LDA gives the neutral S(Te) defect in a sheet of STe2Y2 (periodic cell with 35 atoms) an IP of 5.97 eV. r²SCAN predicts that the (0001) surface of AuInSn (space group R-3m) (15.3 Å film) has a workfunction of 4.27 eV.